First-principles data

Within PET-MAD-S 1.6 (machine-learned potential), ZrSSe (P-3m1) (remark: doubtful: it includes the strain energy of another functional's geometry) is found to have a formation energy of -1.70 eV per atom.
Within r²SCAN, Ta3W2V (P4/mmm) is found to have a resistivity times mean free path, ρλ (along c) of 8.337 10⁻¹⁶ Ω m².
Y3Te2Se (P-3m1) was studied in r²SCAN (remark: without LO-TO splitting), where its highest zone-center phonon frequency equals 199 cm⁻¹.
Within MS-B86bl, RhZr2 (I4/mcm) is found to have a volume of 19.9 Å³ per atom.
LuGeS (P4/nmm) was studied in MACE-MPA-0 (machine-learned potential) (remark: without LO-TO splitting), where its highest zone-center phonon frequency equals 246 cm⁻¹.
TaV5Se4 (Cmmm) was studied in DFT-LDA (remark: doubtful: it includes the strain energy of another functional's geometry), where its formation energy equals -0.53 eV per atom.
CoAl4 (R-3m) was studied in GGA-PBEsol, where its volume equals 14.5 Å³ per atom.
Within DFT-LDA, InGa2AlP2N2 (Pmm2) is found to have a density of states within about 0.4 eV of the Fermi level of 0.086 states/eV per atom.
RbPbTlBr6 (P312) (+0.75% isotropic strain within the (11-20) plane) was studied in evGW0@r2SCAN, where its theoretical band gap equals 3.64 eV.
Ti6InGaN2 (Fm-3m) was studied in r²SCAN, where its density of states within about 0.4 eV of the Fermi level equals 1.076 states/eV per atom and its highest zone-centre vibration of the computed cell equals 610.3 cm⁻¹.
W2HfSi2C5 (P3m1) was studied in PET-MAD-S 1.6 (machine-learned potential), where its elastic constant C44 equals 61.31 GPa, its Poisson's ratio (Hill average) equals 0.328, its longitudinal speed of sound in a polycrystal equals 5.933 km/s, its transverse speed of sound in a polycrystal equals 2.999 km/s and its elastic Debye temperature equals 432.2 K.
Within HSE, Rb2NaTa3O9 (P-3m1) is found to have a theoretical band gap of 3.55 eV.
Within N12, TlCu3O2 (P2) is found to have a formation energy of -0.39 eV per atom.
Within GGA-PBEsol, CuMg2AlTe4 (I-42m) is found to have an elastic Debye temperature of 204.0 K.
ordered Sr0.25Ca0.75S (Cmmm) was studied in BEEF-vdW (remark: doubtful), where its mean electron effective mass equals 0.46 electron masses.
1T-TaS2 (P-3m1) (+3.6% uniaxial strain along [11-20]) was studied in DFT-LDA, where its density of states within about 0.2 eV of the Fermi level equals 0.510 states/eV per atom, its mean Fermi velocity equals 5.291 10⁵ m/s, its energy relative to the unstrained cell equals 11.55 meV/atom and its uniaxial stress, positive in tension equals 5.541 GPa.
Within HSE, vanadium dioxide(R) (remark: without LO-TO splitting) is found to have a highest zone-center phonon frequency of 817 cm⁻¹. When VO2 (low-temperature phase, P21/c) is measured, the highest zone-centre phonon is 710 cm⁻¹ (infrared-active, E perpendicular to a_m, infrared spectroscopy).
V9Ti2Re (Cmmm) (+3% isotropic strain within the (010) plane) was studied in r²SCAN, where its volume equals 14.2 Å³ per atom.
Within mBJ, Ga4PAsSb2 (Amm2) is found to have a mean electron effective mass of 0.11 electron masses.
Y2GeS (R-3m) was studied in DFT-LDA, where its volume equals 21.7 Å³ per atom.
Within GW (G0W0@r2SCAN), MgZn2Te3 (P-4m2) is found to have a theoretical smallest direct gap of 2.768 eV.
Within r2SCAN+D3(BJ), 1T-hafnium diselenide (under 2 GPa pressure) is found to have a lattice constant a of 3.708 Å, a lattice constant c of 5.990 Å, a density of 7.830 g/cm³, a mean distance to the nearest neighbour of 2.648 Å, a shortest distance from Se to its first shell of neighbours of 2.648 Å and a longest distance from Se to its first shell of neighbours of 2.648 Å. Experiment gives HfSe2 (CdI2 type, P-3m1) at ambient pressure a = 3.748 Å. Experiment gives HfSe2 (P-3m1) at ambient pressure a density of 7.46 g/cm³.
Within PBEsol+U, SrPbFeBiO6 (F-43m) (on the lattice of SrPbFeNbO6) is found to have a net magnetic moment of 0.50 μB per atom.
TiV (Imma) was studied in LAK, where its density of states within about 0.2 eV of the Fermi level equals 1.444 states/eV per atom and its mean Fermi velocity equals 2.236 10⁵ m/s.
Within DD-PBE0, CsTaTeO6 (P312) is found to have a theoretical smallest direct gap of 5.285 eV.
Hf2PdAl3 (R-3m) was studied in MS1 (remark: doubtful: it includes the strain energy of another functional's geometry), where its formation energy equals -0.67 eV per atom.
L10 PtMn (ε = +1.6% along [001], all other strain components zero) was studied in r²SCAN, where its mean distance to the nearest neighbour equals 2.737 Å, its shortest distance from Pt to its first shell of neighbours equals 2.737 Å and its longest distance from Pt to its first shell of neighbours equals 2.841 Å.
Al2NP (Pmc2_1) was studied in SevenNet-l3i5+D3(BJ) (machine-learned potential), where its shear modulus (Hill average) equals 41.99 GPa, its Young's modulus (Hill average) equals 112.2 GPa, its Poisson's ratio (Hill average) equals 0.336, its Vickers hardness (empirical estimate) equals 6.340 GPa, its longitudinal speed of sound in a polycrystal equals 7.674 km/s and its transverse speed of sound in a polycrystal equals 3.812 km/s.
Within GGA-PBEsol, HfZrSiGeO8 (I-4m2) is found to have a bulk modulus of 216 GPa.
AlBNP (Pmm2) (-2% isotropic strain within the (010) plane) was studied in GGA-PBEsol, where its lowest optical phonon at the zone centre (negative if imaginary) equals 271.0 cm⁻¹.
HfCu5Al4 (P4/mmm) was studied in GGA-PBEsol, where its volume equals 13.5 Å³ per atom.
TaVGa2 (Amm2) (+0.8% biaxial strain in the (001) plane) was studied in r²SCAN, where its lowest optical phonon at the zone centre (negative if imaginary) equals 70.33 cm⁻¹.